Calculated properties

[r²SCAN+U+rVV10] rubidium sodium vanadium bromide (Rb₂NaVBr₆) (Fm3̄m): Br NQR frequency ν_NQR (highest line) = 75.5 MHz
[DFT (r2SCAN)] Sr-Y-Ni compound SrY₁₂Ni₆ (Im3̄): Ni NQR frequency ν_NQR (highest line) = 14.9 MHz
[r²SCAN+U] SrAg3Co4O12 (Im-3): Co NQR frequency ν_NQR (highest line) = 22.8 MHz, V_zz at the O nucleus = -13.5 ×10²¹ V/m², EFG asymmetry parameter η at the O site = 0.13, absolute value of the nuclear quadrupole coupling constant of oxygen = 8.37 MHz, O NQR frequency ν_NQR (highest line) = 2.50 MHz
[DFT (r2SCAN)] Ba-Ru-Pd-Ga compound Ba₂RuPdGa₆ (R3̄m): Ga NQR frequency ν_NQR (highest line) = 22.5 MHz
[DFT (r2SCAN)] As2 C1 Hf4 N1 (P3̄m1): N NQR frequency ν_NQR (highest line) = 0.212 MHz
[DFT (r2SCAN)] rubidium calcium iridium hydride (RbCaIrH₆) (F4̄3m): H NQR frequency ν_NQR (highest line) = 0.061 MHz
[r²SCAN+rVV10] Cs2AgBiCl6 double perovskite (Fm-3m): Cl NQR frequency ν_NQR (highest line) = 11.6 MHz
[DFT (r2SCAN)] Ba2YPdO6 (Fm-3m): O NQR frequency ν_NQR (highest line) = 1.86 MHz
[DFT (r2SCAN)] rubidium actinium neptunium oxide (Rb₂AcNpO₆) (Fm3̄m): O NQR frequency ν_NQR (highest line) = 0.548 MHz
[DFT (r2SCAN)] Hf-Ti-Fe-Ru compound HfTiFeRu (P4mm): Ru NQR frequency ν_NQR (highest line) = 3.46 MHz
[DFT (r2SCAN)] barium calcium platinum oxide (Ba₂CaPtO₆) (Fm3̄m): O NQR frequency ν_NQR (highest line) = 1.70 MHz
[DFT (r2SCAN)] C1 S3 Se3 Y8 (R3̄m): S NQR frequency ν_NQR (highest line) = 0.431 MHz
[DFT (r2SCAN)] barium lanthanum vanadium oxide (Ba₂LaVO₆) (Fm3̄m): O NQR frequency ν_NQR (highest line) = 0.068 MHz
[r²SCAN+rVV10] francium lithium ytterbium bromide (Fr₂LiYbBr₆) (Fm3̄m): Br NQR frequency ν_NQR (highest line) = 45.7 MHz
[DFT (r2SCAN)] strontium rhodium protactinium oxide (Sr₂RhPaO₆) (Fm3̄m): O NQR frequency ν_NQR (highest line) = 0.852 MHz
[DFT (r2SCAN)] Y-Sc-Mg compound YScMg (P4/nmm): Mg NQR frequency ν_NQR (highest line) = 0.397 MHz